Calculated properties

Tc$_{3}$CrO$_{6}$ in P1, No. 1; r2SCAN+U; bulk modulus K: 234 GPa
CdNi$_{3}$B in Pm$\bar{3}$m, No. 221; r²SCAN; bulk modulus K: 178 GPa
BiBaCs in P6$_{3}$/mmc, No. 194; r2SCAN+rVV10; bulk modulus K: 22 GPa
Au$_{3}$LiS$_{2}$ in Ibam, No. 72; r2SCAN+rVV10; bulk modulus K: 49 GPa
InNi$_{2}$Th$_{2}$ in P4/mbm, No. 127; r²SCAN; bulk modulus K: 102 GPa
Pb2CuB2O6 in No. 12; r2SCAN+rVV10; bulk modulus K: 79 GPa
ZnNi$_{2}$Fe$_{2}$B$_{4}$ in Immm, No. 71; r²SCAN; bulk modulus K: 221 GPa
CaCeV2O8 in I-4m2; r²SCAN; bulk modulus K: 119 GPa
Ga$_{2}$Os$_{5}$TaHf$_{2}$ in R$\bar{3}$m, No. 166; r²SCAN; bulk modulus K: 257 GPa
Ga$_{5}$CoMg in P4/mmm, No. 123; r²SCAN; bulk modulus K: 86 GPa
Hg$_{3}$Zr$_{2}$Mg in P4/mmm, No. 123; r²SCAN; bulk modulus K: 90 GPa
CoFeHf in Imma, No. 74; r²SCAN; bulk modulus K: 167 GPa
ZnTi$_{2}$O in P6$_{3}$/mmc, No. 194; GGA-PBE; bulk modulus K: 140 GPa
ZrHgS$_{2}$ in P6$_{3}$/mmc, No. 194, nonmagnetic calculation; r²SCAN; bulk modulus K: 22 GPa
Pt$_{4}$Tm$_{3}$Ge$_{4}$ in Immm, No. 71; GGA-PBE; bulk modulus K: 135 GPa
VPd2 in Immm; r²SCAN; bulk modulus K: 179 GPa
InAgTe$_{2}$ in Pmc2$_{1}$, No. 26; r2SCAN+rVV10; bulk modulus K: 44 GPa [observed: InAgTe2 (chalcopyrite, I-42d): bulk modulus 29.6 GPa]
ZnPt$_{2}$La$_{2}$ in Immm, No. 71; r²SCAN; bulk modulus K: 98 GPa
Pd4Al3Si in R3; r²SCAN; bulk modulus K: 170 GPa
Cu$_{2}$MgGd in Fm$\bar{3}$m, No. 225; r²SCAN; bulk modulus K: 73 GPa
Ni$_{2}$Sr in Fd$\bar{3}$m, No. 227; r²SCAN; bulk modulus K: 81 GPa
ScYSe$_{2}$ in R$\bar{3}$m, No. 166, nonmagnetic calculation; r²SCAN; bulk modulus K: 86 GPa
TiLi$_{2}$S$_{3}$ in C2/m, No. 12; GGA-PBE; bulk modulus K: 51 GPa
Ti$_{2}$HfN$_{3}$Cl$_{3}$ in Aea2, No. 41; r2SCAN+rVV10; bulk modulus K: 44 GPa
HgCaGe in P6$_{3}$mc, No. 186; r²SCAN; bulk modulus K: 55 GPa
Pt8B in Fm-3m; r²SCAN; bulk modulus K: 254 GPa
Rh$_{2}$KGe$_{2}$ in I4/mmm, No. 139; r²SCAN; bulk modulus K: 39 GPa
Al$_{4}$Mn$_{3}$Sc$_{2}$ in I4/mmm, No. 139; r²SCAN; bulk modulus K: 88 GPa
HfRhSn in P-62m; r²SCAN; bulk modulus K: 162 GPa
GaTl$_{3}$F$_{6}$ in P2$_{1}$/c, No. 14; r2SCAN+rVV10; bulk modulus K: 42 GPa
NbTlOCl$_{4}$ in C2, No. 5; r2SCAN+rVV10; bulk modulus K: 22 GPa
AlNiCoSi in P2$_{1}$, No. 4; r²SCAN; bulk modulus K: 204 GPa